Calculated properties

r²SCAN predicts that m-phase HfO2 (P21/c) containing gallium at 12.5% and niobium at 12.5% of all cations (zero stress, one Hf24Ga4Nb4O64 special quasirandom structure (SQS)) (remark: not checked against measurements) has a mean optical permittivity of 4.74.